Ba$_{3}$TiO$_{5}$ (space group P4/ncc), O self-interstitial by DFT (r2SCAN) -> O binding energy (one added atom) 0.38 eV, ΔV on adding one O atom 3.2 Å³, total magnetic moment of the cell with one extra O atom relative to the pristine cell 0.00 μ_B
TiCoSb (space group Pnma) by DFT (r2SCAN) -> formation energy -0.4 eV per atom
Li$_{2}$In$_{2}$W$_{3}$TeO$_{16}$ (space group P2), neutral missing O atom, O-rich by DFT (r2SCAN) -> formation energy E$_{f}$ 2.2 eV
MgSb$_{2}$ (space group Immm), (011) facet by r²SCAN+rVV10 -> surface energy γ 0.4 J/m^2